[DFT-HSE06] hexagonal LaSH [P-6m2, #187], at a pressure of 6 GPa: volume change = -6.142 %
[r²SCAN+D3(BJ)] monoclinic C5H7N3O3 [P21/c, #14], at a pressure of 4 GPa: volume change = -14.96 %
[DFT-r2SCAN] tetragonal Ta6Mo [I4/mmm, #139], at a pressure of 1.5 GPa: volume change = -0.695 %
[DFT-r2SCAN] rhombohedral Cu2NiSn [R3m, #160], at a pressure of 10 GPa: volume change = -5.769 %
[HSE06+D3] triclinic C8H6N2O2S4 [P-1, #2], at a pressure of 4 GPa: volume change = -17.91 %
[DFT-r2SCAN] rhombohedral FeNiF6 [R-3, #148], at a pressure of 2 GPa: volume change = -5.028 %
[DFT-HSE06] trigonal RbMgBiCl6 [P312, #149], at a pressure of 1.5 GPa: volume change = -8.834 %
[HSE06+D3] rhombohedral CS14 [R-3m, #166], at a pressure of 2 GPa: volume change = -16.60 %
[r²SCAN+D3(BJ)] rhombohedral Bi3InS6 [R3m, #160], at a pressure of 1 GPa: volume change = -2.683 %
[DFT-r2SCAN] tetragonal ScNiBi2 [P4/nmm, #129], at a pressure of 1 GPa: volume change = -1.320 %
[DFT-HSE06] Na2ZnSiSe4 [I-4], at 4 GPa: volume change = -12.29 %
[DFT-r2SCAN] Sc3YN2 [P63/mmc], at 4 GPa: volume change = -3.865 %
[HSE06+D3] trigonal Al6Se5S [P3m1, #156], at a pressure of 1.5 GPa: volume change = -5.580 %
[DFT-r2SCAN] trigonal Ba2NiAg3Si2 [P3m1, #156], at a pressure of 4 GPa: volume change = -6.033 %
[DFT-r2SCAN] trigonal BaIrRhO6 [P312, #149], at a pressure of 8 GPa: volume change = -8.133 %
[DFT-r2SCAN] rhombohedral MoWIr6Ge8 [R3, #146], at a pressure of 16 GPa: volume change = -9.166 %
[DFT-r2SCAN] tetragonal ordered Cd0.5Zn0.5O [I41/amd, #141], at a pressure of 5 GPa: volume change = -2.833 %
[r²SCAN+rVV10] rhombohedral Ge3Si6C5 [R3m, #160], at a pressure of 3 GPa: volume change = -2.457 %
[DFT-HSE06] NiAs-type BaO [P63/mmc, #194], at a pressure of 12 GPa: volume change = -11.68 %
[DFT-PBEsol] hexagonal TiPt2CoGe2 [P-6m2, #187], at a pressure of 6 GPa: volume change = -2.961 %
[DFT-r2SCAN] tetragonal Sr2Ca2Bi2Se [I4/mmm, #139], at a pressure of 4 GPa: volume change = -8.925 %
[DFT-r2SCAN] RbGaHf2O6 [P4/mmm], at 7.5 GPa: volume change = -4.200 %
[DFT-r2SCAN] tetragonal PtNi2Ga [I-4m2, #119], at a pressure of 5 GPa: volume change = -2.186 %
[r²SCAN+D3(BJ)] trigonal Hf2Pt2S3Se5 [P3m1, #156], at a pressure of 4 GPa: volume change = -8.441 %
[DFT-r2SCAN] Ta2FeSi2 [P4/mbm], at 6 GPa: volume change = -2.443 %
[DFT-HSE06] tetragonal TaVP2O10 [P4mm, #99], at a pressure of 4 GPa: volume change = -4.659 %
[DFT-r2SCAN] hexagonal Nb2Cu [P63/mmc, #194], at a pressure of 10 GPa: volume change = -4.936 %
[DFT-r2SCAN] YTaO4 [P-4m2], at 5 GPa: volume change = -2.469 %
[DFT-HSE06] trigonal Cs6OSe2 [P-3m1, #164], at a pressure of 1 GPa: volume change = -5.552 %
[DFT-PBEsol] tetragonal WFeNi6 [P4/mmm, #123], at a pressure of 2.5 GPa: volume change = -1.006 %
[DFT-r2SCAN] NbSi2C3 [P3m1], at 6 GPa: volume change = -2.694 %
[DFT-r2SCAN] tetragonal MgSnBi2 [I-42d, #122], at a pressure of 6 GPa: volume change = -12.32 %